Crystal & Symmetry & System & Theory & Remark & Result \\
\hline
Al3 Rh1 Sc3 Si2 & P-62m & Zn dopant on an Al site (Zn$_{\mathrm{Al}}$), 1 in 9 & HSE06 hybrid DFT & - & D(E) averaged from about 0.4 eV below to about 0.4 eV above E$_{F}$ 0.232 states/eV per atom \\
ZrPd2O6 & P-31m & (11-20) surface, 7.6 Å film & HSE06 hybrid DFT & - & ionization potential 7.57 eV \\
Ni1 O4 Te1 & P-1 & neutral missing O atom (V$_{\mathrm{O}}$) (next to 2 Ni and 1 Te), 36-atom cell & PBEsol+DMFT & - & maximum PM-phase persistent d-shell moment 1.877 μB; instantaneous d-shell moment (maximum over sites) 1.914 μB \\
Cu4 La1 Pt1 & P-6m2 & Ni dopant on a Pt site (Ni$_{\mathrm{Pt}}$), 1 in 6 & DFT (PBEsol) & - & D(E) averaged from about 0.4 eV below to about 0.4 eV above E$_{F}$ 0.477 states/eV per atom \\
Ag8 Pt1 & I4/mmm & Li dopant on an Ag site (Li$_{\mathrm{Ag}}$) (next to 10 Ag and 2 Pt), 1 in 24 & r2SCAN meta-GGA & - & D(E) averaged from about 0.4 eV below to about 0.4 eV above E$_{F}$ 0.221 states/eV per atom \\
Al1 Mg1 Rh2 & Fm-3m & - & MS-PBEl & - & D(E) averaged from about 0.4 eV below to about 0.4 eV above E$_{F}$ 0.289 states/eV per atom \\
C2 Ge4 Si5 Sn1 & P1 & neutral missing Si atom (V$_{\mathrm{Si}}$) (site 4 of 5), 24-atom cell & AM05 & - & D(E) averaged from about 0.4 eV below to about 0.4 eV above E$_{F}$ 0.162 states/eV per atom \\
scheelite-type CaMoO$_{4}$ & - & Ni dopant on a Mo site (Ni$_{\mathrm{Mo}}$), 1 in 4 & optB88-vdW & doubtful: it includes the strain energy of another functional's geometry & substitution energy 9.83 eV \\
Ba2 O9 Sr1 V3 & P-3m1 & - & DFT (PBEsol) & doubtful: the k-mesh, or the interpolation on it, may be too coarse & total magnetic moment per atom 0.04 μ_B/atom \\
Co1 O4 U1 & Imma & - & HISS & - & calculated largest spacing between adjacent energy levels near the Fermi level 3.134 eV; calculated E$_{LUMO}$ − E$_{HOMO}$ 3.134 eV; largest on-site spin moment 2.538 μB \\
CrIrGa2 & Fm-3m & Ge substituting for Ga, 1 in 16 & DFT (PBEsol) & - & substitution energy 0.66 eV \\
Co1 Ge1 V1 (010) & Pnma & 5.5 Å film & r2SCAN+rVV10 & doubtful & work function φ 4.62 eV \\